DFT results

Crystal & Symmetry & Functional & Result \\
\hline
Nb2MnSi2 & C2/m & r²SCAN & EFG tensor eigenvalue Vzz for Mn -1.66 ×10²¹ V/m²; asymmetry parameter η of the Mn EFG tensor 0.87; magnitude of the Mn quadrupole coupling constant 13.3 MHz; highest zero-field quadrupole resonance frequency of the Mn nuclei 3.59 MHz \\
Eu2O6S & C2/c & HSE & theoretical minimum direct band gap 2.90 eV \\